First-principles data

crystal; system; method; remark; result
(101) facet of SiO2 in the α-cristobalite phase capped with 4.9 OCH3 per nm²; "surface O atom (bonded to Si, and to B of the adsorbate; 1.2 Å below the adsorbate-free surface's top heavy atom) beside reacted BCl3 (split into BCl2 (on O) and CH3Cl (with CH3 from the slab, with no bond to the surface)), coverage 0.61 per nm²"; PBEsol ΔSCF on r2SCAN+rVV10 geometries; "its lab check passed, but had no case like this; other products may be lower"; "core-level O 1s binding energy (from the vacuum level of the adsorbate-free surface, calibrated to one measured line) 537.52 eV; core-level O 1s binding-energy shift (relative to the substrate's own line) 0.66 eV"
hydroxylated monoclinic HfO2(-111), with 2.3 terminal OH and 2.3 bridging OH per nm²; "surface O atom (bonded to 3 Hf, and to Hf of the adsorbate; 1.4 Å below the adsorbate-free surface's top heavy atom) beside the adsorbed product of the step O-HfBr3* + H2O → O-HfBr2(OH)* + HBr (earlier: HfBr4 binds at O-H and loses Br as HBr), coverage 0.76 per nm²"; r2SCAN ΔSCF on r2SCAN+rVV10 geometries; "its lab check passed, but had no case like this; the product may have lower forms"; "core-level O 1s binding energy (from the vacuum level of the adsorbate-free surface, calibrated to one measured line) 535.08 eV; core-level O 1s binding-energy shift (relative to the substrate's own line) -0.12 eV; initial-state part of the O 1s shift (relative to the substrate's own line) -0.14 eV; final-state (screening) part of the O 1s shift (relative to the substrate's own line) 0.02 eV"